{"compound": "Na2BiInTe4", "space_group": "P2/m", "method": "HSE12s", "calculated band gap [eV]": 0.56}
{"compound": "HfSn4S10", "space_group": "C2/m", "method": "M06-SX", "calculated band gap [eV]": 1.99}
{"compound": "M-type lutetium tantalate", "space_group": "C2/c", "system": "-1% uniaxial strain along [001]", "method": "vdW-DF-cx", "calculated band gap [eV]": 4.04}
{"compound": "NaYAs2O7", "space_group": "C2", "system": "+2% uniaxial strain along [100]", "method": "DSH", "calculated band gap [eV]": 8.05}